DFT results

DD-r2SCAN run on beta-Si₃N₄, Ge at the N position (Ge_N), on the N site with 3 Si neighbours at a mean 1.73 Å, net spin 0 μB at charge +1 and 1 μB at charge 0 (remark: one charge is never the lowest (negative U); other motions may carry the capture; such barriers missed their lab check, and real ones can be far lower) finished: Marcus-theory energy barrier to hole capture, initial charge 0 = 1.37 eV
DD-r2SCAN run on monoclinic HfO2 (P21/c), interstitial H next to interstitial N, net spin 1 μB at charge +1 and 0 μB at charge 0, in a metastable form at charge +1 (remark: one charge is never the lowest (negative U); such barriers missed their lab check, and real ones can be far lower) finished: Marcus barrier for electron capture in charge state +1 = 1.38 eV
DD-r2SCAN run on diamond cubic Si, H–Sb defect pair (Hᵢ–Sb_Si), net spin 0 μB at charge +2 and 1 μB at charge +1 (remark: one charge is never the lowest (negative U); the pair isn't bound at some charges; such barriers missed their lab check, and real ones can be far lower) finished: Marcus barrier for electron capture in charge state +2 = 1.06 eV, ΔE_b for hole capture, q = +1 (classical, from potential energy curves along the configuration coordinate) = 1.54 eV, Marcus-theory energy barrier to hole capture, initial charge +1 = 1.07 eV
DD-r2SCAN run on monoclinic ZrO₂ (P2₁/c, monoclinic), Si at the Zr position (Si_Zr), net spin 1 μB at charge +1 and 0 μB at charge 0, in a metastable form at charge 0 (remark: it has rearranged away from the named sites; the carrier changes its orbital on the way; the host also self-traps holes; such barriers missed their lab check, and real ones can be far lower) finished: Marcus-theory energy barrier to hole capture, initial charge 0 = 0.00 eV
r2SCAN run on InGaZnO4 (P2/m), interstitial Ga, with its cations ordered, net spin 1 μB at charge +2 and 0 μB at charge +1, in a metastable form at charge +1 (remark: one charge is never the lowest (negative U); the same atoms are lower as another defect; from an extrapolated curve; such barriers missed their lab check, and real ones can be far lower) finished: Marcus barrier for electron capture in charge state +2 = 0.11 eV, Marcus-theory energy barrier to hole capture, initial charge +1 = 0.68 eV
HSE06 run on 4H-SiC, In at the Si position (In_Si), on the hexagonal site of Si, net spin 1 μB at charge 0 and 0 μB at charge -1 (remark: such barriers missed their lab check, and real ones can be far lower) finished: Marcus-theory energy barrier to hole capture, initial charge -1 = 0.01 eV
r2SCAN run on wurtzite GaN (P6₃mc, hexagonal), Si at the N position (Si_N), net spin 0 μB at charge +3 and 1 μB at charge +2 (remark: it has rearranged away from the named sites; one charge is never the lowest (negative U); the same atoms are lower as another defect; such barriers missed their lab check, and real ones can be far lower) finished: Marcus barrier for electron capture in charge state +3 = 0.38 eV, ΔE_b for hole capture, q = +2 (classical, from potential energy curves along the configuration coordinate) = 0.04 eV, Marcus-theory energy barrier to hole capture, initial charge +2 = 0.03 eV
DD-r2SCAN run on alpha-quartz SiO2 (P3221), Sb on Si's site, net spin 0 μB at charge +1 and 1 μB at charge 0 (remark: other motions may carry the capture; one vibration describes it poorly; such barriers missed their lab check, and real ones can be far lower) finished: Marcus barrier for electron capture in charge state +1 = 1.03 eV
HSE06 run on beta-Ga2O3 (C2/m), vacancy of O next to a vacancy of O, on the O site with 3 Ga neighbours at a mean 1.91 Å and the O site with 3 Ga neighbours at a mean 1.87 Å, net spin 1 μB at charge +3 and 0 μB at charge +2, in a metastable form at charge +3 (remark: one charge is never the lowest (negative U); the pair isn't bound at some charges; such barriers missed their lab check, and real ones can be far lower) finished: Marcus barrier for electron capture in charge state +3 = 0.73 eV